rev-vdW-DF2//r²SCAN+rVV10 predicts that the reaction O-H* + HfCl4 → O-HfCl3* + HCl at a full inhibitor layer of bis(dimethylamino)dimethylsilane (bound by SiMe2(NMe2)2 + H* → SiC4H12N* + C2H7N; 2.0 per nm²) on (0001) surface of β-Si3N4 with 6.0 OH and 6.0 NH groups per square nanometre (in-plane cell area 1.50 nm²) (remark: not checked against measurements; the slab has a lower form) has a transition-state energy relative to the separated reactants of 0.81 eV, an E_TS − E_IS, with the adsorbed state as initial state (IS) of 1.48 eV, a shift of the transition-state energy by the inhibitor, inhibited less uninhibited surface, each at its best site of 0.51 eV, an adsorbed-product state energy with respect to the isolated reactants of 0.73 eV and a reaction energy from the separated reactants to the separated products of 0.76 eV. ωB97X-D3(BJ) gives the gas-phase oxidative addition RhCp + SiH2Cl2 → Rh(SiH2Cl)CpCl a r_Si–Cl (broken bond, product geometry) of 2.92 Å, a MBO of the broken Si–Cl bond in the product of 0.11, a r_Rh–Si (new bond, product geometry) of 2.31 Å, a product Mayer bond order for the newly created Rh–Si bond of 0.90, a r_Rh–Cl (new bond, product geometry) of 2.26 Å and a product Mayer bond order for the newly created Rh–Cl bond of 0.84. DFT-PBEsol predicts that In-substituted polar orthorhombic HfO2 with In on 6.25% of cation sites and 1.56% of the O sites vacant to compensate it (fully relaxed, single Hf30In2O63 SQS) (remark: not checked against measurements) has an ε_∞ (mean) of 5.10. r²SCAN + harmonic transition-state theory gives near-interface oxygen vacancy in a-SiO2/a-InGaZnO4 (1.6 Å into the amorphous SiO2 from interface 1, total charge +2, reaction: H in the O vacancy + H on a nearby anion → the vacancy + H2) (remark: one path at one site in one model; an end point may not be fully relaxed; may include a change elsewhere in the stack; more than one step, with one saddle converged; only H's modes are counted; no tunnelling; not checked against measurements) a ratio of reverse rate constants for H and D, k_r(H)/k_r(D), at 125 °C of 1.6 and a ratio of reverse rate constants for H and D, k_r(H)/k_r(D), at 400 °C of 1.7. r²SCAN-D4/SMD//B3LYP-D4 gives the Si-H cleavage reaction between the HF2⁻ anion and the native oxide layer on Si in aqueous media (cluster model: Si(OSiH3)2(SiH3)-H) (plus 3 explicit H2O, etchant conc. 1 M, proceeding associatively) (remark: this method missed its lab check; the change with temperature is unreliable; a lower path may exist) a log10 of the Eyring rate constant per bond (s⁻¹) at 80 °C and 1 M etchant of -3.4. rev-vdW-DF2//r²SCAN+rVV10 gives the reaction O-[C10H23Si]* + MoCl5 → O-MoCl4* + [C10H23Si]Cl at a full inhibitor layer of (dimethylamino)dimethyl(octyl)silane (bound by SiMe2(nOct)(NMe2) + H* → SiC10H23* + C2H7N; 2.7 per nm²), less one molecule per cell, on amorphous Al2O3 with 7.2 OH per nm² (1.11 nm² cell) (remark: not checked against measurements; energies may be too low, as the slab itself rearranged; one patch of a glass that a learned potential made; the separated products may be too high; the slab has a lower form) a reaction energy from the separated reactants to the separated products of -0.35 eV. HSE06 ΔSCF on r²SCAN+rVV10 geometries predicts that an N atom (in a molecule with no bond to the surface; bonded to 2 C and Si; accepting an H bond from O) of intact adsorbed SiMe3(NMe2) on OH-terminated amorphous SiO2 (4.1 OH nm⁻²) (θ = 0.69 nm⁻²) (remark: not checked against measurements; one small patch, and a learned potential made the glass; the surface is metastable, as it has a lower form) has a N 1s BE shift referenced to N attached to 2 C and one Si in TMSDMA vapor of 0.78 eV. r²SCAN+SOC predicts that tetragonal Pt5InAs (P4/mmm) (r2SCAN-relaxed structure) has a mean Fermi velocity v_F of 7.21 ×10⁵ m/s. r²SCAN on PBEsol geometries predicts that randomly distributed substitutional Si on W sites in hexagonal WC (P-6m2) (24% of W sites, equivalent to 11.8 per 100 total lattice sites) (remark: some light atoms bonded to each other) has an approximate percentage of the projected density of states at E_F on W atoms of 79 %, an approximate percentage of the projected density of states at E_F on C atoms of 19 % and an approximate percentage of the projected density of states at E_F on Si atoms of 2 %. r²SCAN with half a core hole predicts that an O atom (neighbours Ga at 1.91 Å (which has 5 O), In at 2.09 Å (5 O), In at 2.35 Å (6 O), In at 2.40 Å (6 O); 2.88 Å from the defect) at an O vacancy (charge +2; the missing O was bonded to 2 In and 1 Ga; nearest metals In at 2.1 Å, Ga at 2.4 Å, In at 2.8 Å, In at 3.1 Å and In at 3.5 Å) in a-InGaO (In:Ga = 3:1) (spectrum broadened by 1 eV, photon energies calibrated using the experimental ZnO peak) (remark: such values missed their lab check; a learned potential made the glass; includes a lasting rearrangement of the glass) has an O K-edge XANES onset energy at σ = 0.25 Mb of 531.53 eV, a center of mass of the O K-edge XAS spectrum between 528 and 548 eV of 538.53 eV, an O K-edge XANES peak energy (peak 1 of 4) of 535.5 eV, an O K-edge absorption peak energy (2nd of 4 peaks) of 538.6 eV, a photon energy at the 3rd of 4 O K-edge absorption maxima of 541.8 eV and a photon energy of the 4th of 4 absorption maxima at the oxygen K edge of 544.4 eV. scalar-relativistic Hartree-Fock predicts that the O + Lu system (two neutral atoms in free space) (lowest electronic state found, head-on collision, vs. center-of-mass energy) (remark: not checked against measurements) has a distance of closest approach at 1000 eV of 0.4713 Å and a distance of closest approach at 3000 eV of 0.3206 Å. r²SCAN+rVV10 predicts that the reaction H* + H* → H2(g) (recombinative desorption) at the two atoms of one dimer (Ge-H and Ge-H) on H-covered Ge0.875Sn0.125(001)-2×1, strained to the lattice of Ge (−1.9%) (2.56 nm² cell) (remark: one random arrangement of the alloy) has a TS distance between the two H atoms that become bonded of 1.05 Å, a TS bond length of the shorter of the two Ge–H bonds that are cleaved of 1.72 Å, a transition-state interatomic distance of the Ge–H bond broken in the reaction, larger of two values of 1.94 Å and a lower-bound estimate of the transition structure's imaginary frequency of 1172 cm⁻¹. r²SCAN+rVV10 gives bis(ethylbenzene)molybdenum adsorbed on clean TiN(100) (in-plane cell area 1.16 nm²) (remark: not checked against measurements; a structure isn't fully relaxed) an energy change on adsorption of the intact molecule (negative if bound) of -1.26 eV. LAK on r²SCAN geometries gives an O atom (bonded to 3 Ga at 1.84 to 1.96 Å) (the lower in coupling of 2 such) in a-GaZnO (Ga:Zn = 5:1) (non-defective cell, melt-quench realization 2) (remark: such values missed their lab check; a learned potential made the glass) a ¹⁷O quadrupole coupling C_Q (eQV_zz/h) of 4.42 MHz. ωB97X-D3(BJ) predicts that gaseous MoO2Me (name: methyldioxomolybdenum) has a distance from central Mo to ligand O of 1.674 Å, a distance between Mo and C of 2.097 Å, a C–Mo–O valence angle of 112 degrees and an angle subtended at Mo by two O atoms of 112 degrees. r²SCAN+rVV10 gives the reaction GaCl3(g) → GaCl2* + Cl* (dissociative adsorption; GaCl2 goes to the Ga adatom and Cl to the Ga rest atom) at an adatom and the nearest rest atom (bare Ga and bare Ga) on clean GaN(0001) surface with gallium adatoms in a (2×2) arrangement (in-plane supercell area 1.05 nm²) a zero-point vibrational energy (ZPVE) correction to the adsorption energy of the reactant before it reacts of 0.03 eV and a ZPE contribution to the overall reaction energy, from the separated reactants to the product of 0.02 eV.